## wurtzite AlN(0001) sandwiched between short-circuited Ru(0001) electrodes, 8 cation planes thick, hcp Ru strained to fit the film, abrupt single-domain model, with 1/3 N removed for each outermost cation at its top interface, polarized away from the top interface
PBEsol with a finer k-mesh on r2SCAN+rVV10 geometries results
remark: not checked against measurements; includes any change in the interface's reconstruction
energy change from the stoichiometric interface (relative to N2 at 0 K, uncorrected): 2.56 eV per N removed